Calculated properties

[optB88-vdW//rev-vdW-DF2] dissociation of adsorbed CH2CHC into adsorbed CHCHC and H on the Co/Si-terminated CoSi(100) surface (remark: not checked against measurements): reaction energy relative to isolated adsorbed species, without coadsorbate interactions = 0.36 eV
[RPBE] near-interface C dangling bond with three Si back-bonds at SiO2 on both polar faces of 4H-SiC, in model 3, 0.7 Å into the 4H-SiC from interface 2, the C face, (000-1), of 4H-SiC against SiO2, total charge 0, reaction: C• + H2 → C-H + H (remark: one path at one site in one model; the same calculation in HSE06 missed its lab check): initial-state energy relative to the isolated neutral dangling bond and gas-phase H2 = 0.36 eV, apparent activation energy relative to the separated neutral dangling bond and gas-phase H2 = 0.64 eV, ΔEFS vs. DB⁰ + H2(g) = 0.56 eV, E(separated products) − E(separated reactants) = 0.28 eV
[r²SCAN-D4//ωB97X-D3(BJ)] gaseous Al(vinyl)Cl, name: chloro(vinyl)aluminium (remark: not checked against measurements): vertical IP = 7.92 eV, adiabatic ionization energy = 7.10 eV, VEA = 0.96 eV, adiabatic electron affinity Eea = 1.46 eV, vertical detachment energy of the anion = 1.85 eV
[PBEsol (partly with r²SCAN force constants) + T-matrix and Boltzmann transport] IGZO (ZnInGaO4) (R3m, No. 160), gold atom occupying a zinc lattice site, ordered model, charge +1, no free-carrier scattering, averaged over directions (remark: the same calculation in r2SCAN missed its lab check on dopants that give free carriers; the defect's scattering is probably a little low; the real, disordered material conducts heat much less well): phonon thermal conductivity at 300 K and a defect density of 1 × 10¹⁷ cm⁻³ = 23.2 W/m·K, lattice component of the thermal conductivity at 300 K with 1 × 10¹⁸ defects per cm³ = 23.0 W/m·K, lattice heat conductivity for 1 × 10¹⁹ defects per cubic centimeter at 300 K = 21.7 W/m·K, lattice thermal conductivity at 300 K for a defect concentration of 1 × 10²⁰ cm⁻³ = 16.4 W/m·K, lattice thermal conductivity at 300 K for a defect concentration of 1 × 10²¹ cm⁻³ = 8.57 W/m·K
[r²SCAN+rVV10] isolated slab with 6 metal-atom layers built from bulk P21/c ZrO2 in the (-111) orientation, bare, doped with 2 Al for Zr and 1 O vacancy per 44 Å² cell, dopants in the second cation layer (remark: not checked against measurements): mean effective coordination number (ECoN) of Al = 5.45, average Al–ligand distance in the first coordination shell = 1.897 Å, mean Al Bader charge = 2.52 e, minimum Al–Al separation = 3.20 Å, d_min(Al–V_O) = 2.39 Å, mean bond-vector change far from the dopant atoms = 0.10 Å
[optB88-vdW//rev-vdW-DF2] the reaction BH3* → BH2* + H* on Mo(110) precovered with 7.1 F per nm², 1.12 nm² cell (remark: not checked against measurements; the layer rearranges into a higher form than its reference, and a lower one may exist): reaction energy relative to isolated adsorbed species, without coadsorbate interactions = -0.03 eV
[RPBE//rev-vdW-DF2] the reaction SiH2N(CH3)2* → SiHN(CH3)2* + H* on Si-terminated C49-TiSi2(021) (axes a < c < b): Ea from the adsorbed reactant = 0.19 eV
[r²SCAN+rVV10] MnCl2(10-14), reaction Mn(CO)* + CO(g) → Mn(CO)2* at a top Mn atom (originally bonded to 5 Cl), 1.58 nm² cell (remark: not checked against measurements; a state may be metastable): ΔE_rxn for the ligand-uptake step = 0.22 eV
[HSE06 on r²SCAN geometries] amorphous In-Ga-Zn oxide (In:Ga:Zn = 1:3:6), O atom (neighbours Ga at 1.88 Å (which has 4 O), Ga at 1.89 Å (4 O), Ga at 2.30 Å (4 O); 5.26 Å from the defect) at an O vacancy holding one H (charge 0; as H on metal; the missing O was bonded to 1 Ga and 3 Zn; nearest metals Zn at 1.5 Å, Ga at 2.1 Å, Zn at 2.6 Å, Zn at 3.1 Å and Ga at 3.2 Å) (remark: a learned potential made the glass; this form is never the stable one in HSE06): atomic s spin population ρs in the PAW sphere = 0.009 electrons, np↑ − np↓ within the atomic PAW sphere = 0.084 electrons
[harmonic transition-state theory on optB88-vdW//rev-vdW-DF2] hydrogen transfer from cyclo[CH(SiH3)CHCHCHCH]* to the Sc/Si-terminated ScSi(010) surface (forming cyclo[CH(SiH2)CHCHCHCH]* + H*, axes c < a < b) (remark: the same calculation in rev-vdW-DF2 missed its lab check on barriers; the program warned about an electronic state): log10 of the forward rate coefficient in s⁻¹ at 200 °C = 10.8, log10 of the forward rate coefficient in s⁻¹ at 300 °C = 11.3, log10 of the forward rate coefficient in s⁻¹ at 400 °C = 11.7, common logarithm of the rate constant of the back reaction in s⁻¹ per site, at 300 °C and unit coverages = 9.2, log10 of the reactive uptake coefficient per gas-surface collision at T = 300 °C = 0.0
[ωB97X-D3(BJ)] gaseous FeBr2(CO)4⁻, doublet, anion of: dibromotetracarbonyliron: centre-to-ligand Fe–Br distance = 2.795 Å, centre-to-ligand Fe–C distance = 1.854 Å, Br–Fe–Br angle = 180 °, Br-Fe-C bond angle (min.) = 89 °, maximum Br-Fe-C angle = 91 °, smallest C–Fe–C valence angle = 90 °
[transition-state theory on r²SCAN+rVV10] bare Cu(111), tricarbonyl(trimethylenemethane)ruthenium adsorbed on a full inhibitor layer of benzenethiol (bound by PhSH → C6H5S* + ½ H2; 5.4 per nm²), less one molecule per cell,, 1.48 nm² cell, gas at 10 Pa (remark: not checked against measurements; with estimated vibrations): log10 of the equilibrium fractional coverage of the molecular (non-dissociated) precursor state at 250 °C, ignoring its reactions = -10.2
[r²SCAN+rVV10] clean GaN(10-10), reaction Sc (adatom) + Ga (top layer) → Sc (top layer) + Ga (adatom) (incorporation of an adatom), 1.32 nm² cell (remark: not checked against measurements): incorporation energy (negative if favourable) = -1.64 eV
[rev-vdW-DF2] Ti(N(CH3)2)2(HCl)(NH2) adsorbed on N/Ti-terminated TiN(100) (remark: this method missed its lab check; some starts fell apart, so it may be short-lived): E_form (ref. Ti(s), CH4(g), NH3(g), HCl(g), H2(g)) = 0.07 eV
[ωB97M-V/C-PCM//B3LYP-D4 with no outer waters] [Co(H2O)6]³⁺(aq) + C5H7O2⁻(aq) ⇌ [Co(C5H7O2)(H2O)4]²⁺(aq) + 2 H2O, ligand, in any protonation state: acetylacetonate (remark: the same calculation in ωB97M-V/SMD missed its lab check; a ligand is largely a radical, so the oxidation state is only formal): log10 of the association constant at 25 °C = 50.5
[B3LYP-D4/C-PCM] first transition state in the aqueous cleavage of the Ge-O bond of GeH(GeH3)2-OH (a cluster model of germanium) by HCl, 3 further explicit waters, etchant at 1 mol/L, its parts already together, associative path; at this point: Ge-Cl forms and 2 H transfers: Ge–O distance to the leaving group = 1.904 Å, modulus of the imaginary frequency ωi = 424 cm^-1, bond-forming Ge–Cl distance = 3.092 Å, entering group–reaction centre–leaving group angle = 170 °
[transition-state theory on optB88-vdW//r²SCAN+rVV10 (no better than guessing on published processes)] bare Mo(110) versus amorphous Si3N4 with 4.3 NH2 and 4.3 NH per nm², initial uptake of MoCl5 after the inhibitor diethyl disulfide (100 Pa; a full layer wherever it stays), precursor at 10 Pa (remark: r2SCAN+rVV10 missed its lab check on sticking probabilities; first steps on ideal surfaces, not a film's selectivity; one patch of a glass that a learned potential made; the slab has a lower form; this approach missed its lab check on selectivity; uptake on Mo(110) is rough; uptake on Si3N4 may be too high): log10 of the uptake rate ratio of Mo(110) to Si3N4 at 250 °C = 0.0, log10 of the uptake rate ratio of Mo(110) to Si3N4 at 400 °C = 0.0, log10 of the uptake rate ratio of Mo(110) to Si3N4 at 550 °C = 0.4
[r2SCAN meta-GGA] N vacancy in the near-interface region of Si3N4 on polar-face GaN, 5.5 Å into the amorphous Si3N4 from interface 1, the Ga face, (0001), of GaN against Si3N4, at a site bonded to 3 Si (remark: one site in one model; shallow levels aren't counted; includes a wider rearrangement of the stack; the defect moves or rebonds away from this site): charge state with minimum formation energy at the GaN VBM = 1 e, thermodynamically stable charge state at EF = E_CBM in GaN = -1 e
[r²SCAN+rVV10] wurtzite AlN alloyed with Ca and Ge at 8.33% and 8.33% of the cation sites, respectively, stress-free, one quasi-random Al40Ca4Ge4N48 cell: mean Z*⊥(N), perpendicular to c = -2.56 e, mean Z*33 of N (3 ∥ c) = -2.70 e
[r2SCAN meta-GGA] a-InGaZnO (In:Ga:Zn = 3:1:1), In atom (bonded to 5 O; 3.86 Å from the defect) at an O vacancy (charge 0; the missing O was bonded to 2 In and 2 Zn; nearest metals In at 1.8 Å, Zn at 2.0 Å, Zn at 2.1 Å, In at 2.4 Å and Zn at 3.2 Å) (remark: not checked against measurements; a learned potential made the glass; with the core hole its sign may differ): initial-state ΔBE(In 1s) vs. the In mean in the defect-free film = -0.07 eV, initial-state In 1s core-level shift (CLS) from the same atom's binding energy in the pristine structure = -0.15 eV
[transition-state theory on rev-vdW-DF2//r²SCAN+rVV10] amorphous Al2O3 surface with an OH density of 7.2 nm⁻², reaction CoCp(CO)2 → Co(CO)2* + C5H5* (CoCp(CO)2 = dicarbonyl(cyclopentadienyl)cobalt), 1.11 nm² cell, gas at 10 Pa (remark: this method missed its lab check on sticking probabilities; a higher saddle may lie on the way; includes a surface proton's move; one patch of a glass that a learned potential made; other bonds change too; the saddle covers only part of the step; the slab has a lower form; with estimated vibrations): log10(k/s⁻¹) from the adsorbed state at 250 °C = -8.7
[LAK on r²SCAN geometries] In2O3 in the amorphous phase, O atom (bonded to 3 In; to 4 In without the defect; 3.44 Å from the defect) at an O vacancy holding one H (charge +1; as H on metal; the missing O was bonded to 4 In; nearest metals In at 1.8 Å, In at 2.6 Å, In at 2.6 Å, In at 3.6 Å and In at 3.6 Å) (remark: such values missed their lab check; a learned potential made the glass; includes a lasting rearrangement of the glass): oxygen-17 quadrupolar coupling C_Q = 4.68 MHz
[PBE0-D3(BJ)//ωB97X-D3(BJ)] gas-phase dissociative electron attachment e⁻ + Ru(EtCp)Et(CO)2 → Ru(EtCp)(CO)2 + C2H5⁻ (remark: not checked against measurements): thermodynamic threshold (T = 0 K) = 2.50 eV
[r²SCAN-D4//PBE0-D3(BJ)] gas-phase reaction GeMe4 + H2O → GeMe3(OH) + CH4 (remark: not checked against measurements; the barrier from the reactants' complex may be much higher): ΔH^‡ at 298 K for one step, referenced to isolated reactants = 185.7 kJ mol⁻¹
[HISS] zinc monoxide (ZnO), oxygen divacancy (V_O–V_O), net spin 0 μB at charge +2 and 1 μB at charge +1 (remark: one charge is never the lowest (negative U)): configuration coordinate displacement ΔQ for the +2/+1 transition = 5.87 amu^½ Å, peak atomic displacement for the +2/+1 charge-state pair = 0.41 Å
[rev-vdW-DF2] solid Mg(C8H21N2Si)2 (C8H21N2Si has SMILES CN(C)CCC[N-][Si](C)(C)C), molecular crystal, space group P-1, 4 formula units per primitive cell: density = 1.057 g cm⁻³
[PBEsol on r²SCAN geometries] an extra B atom in amorphous Ta36Si14N50, relaxed from the largest voids, mean over sites (remark: the same calculation in r2SCAN missed its lab check; a learned potential made the glass; the glass settled further at some sites; single hops understate the barrier to diffusion): minimum migration energy for one hop = 1.36 eV, solution energy at the transition state of the lowest-barrier hop (bulk B reference) = 1.13 eV
[ωB97X-D3(BJ)] gas-phase Rh(CH2CHCH2)(CO)2 + HI → RhH(CH2CHCH2)I(CO)2 oxidative addition transition state, singlet path: modulus of the imaginary frequency ω‡ = 90 cm^-1, Σq_Hirshfeld (atoms of reactant 1) = 0.14 e
[r²SCAN+rVV10//rev-vdW-DF2] elementary step HCOOH* → COOH* + H* on CO-covered Rh(111) with 6.0 preadsorbed CO per nm², 1.01 nm² cell (remark: the same calculation in rev-vdW-DF2 missed its lab check on clean surfaces' barriers; the slab's lower magnetic state isn't used): Ea from the adsorbed reactant = 0.49 eV, Ea of the reverse step, with the products adsorbed apart as the reference = 1.01 eV
[ωB97X-D3(BJ)] complex of SiHCl2CH3 with AlH(CH3)2 formed when SiH2Cl2 and Al(CH3)3 exchange ligands in the gas phase, singlet: ΔS(298 K, 1 bar) relative to separated reactants = -156.8 J/(mol K), additional inter-reactant Cl–Al bond distance = 2.55 Å, Mayer bond order (MBO) of the additional Cl–Al bond linking the reactants = 0.30, Σq_Hirshfeld (atoms of reactant 1) = 0.03 e
[ωB97M-V/SMD//B3LYP-D4] aqueous cleavage of the Si-Si bond of SiH(OSiH3)(SiH3)-SiH3 (a cluster model of silicon's native oxide) by HF, 3 further explicit waters, etchant at 1 mol/L, associative path (remark: this method missed its lab check): G(reactant complex) − G(separated reactants) at 25 °C = 31.3 kJ mol⁻¹, free energy of TS1 with respect to the isolated reactants at 25 °C (Si–F formation with 2 H transfers) = 52.4 kJ mol⁻¹, free energy ΔG of the reaction intermediate referenced to infinitely separated reactants (adduct, 25 °C) = 43.6 kJ mol⁻¹, G(TS2) − G(separated reactants) for Si–Si breaking with 2 H transfers at 25 °C = 86.4 kJ mol⁻¹, Gibbs free energy of the product complex relative to the separated reactants at 25 °C = -84.2 kJ mol⁻¹
[B2GP-PLYP-D3(BJ)//ωB97X-D3(BJ)] SiH2I2 → SiHI2 + H (gas phase) (remark: not checked against measurements): bond dissociation energy (BDE) at 0 K = 3.57 eV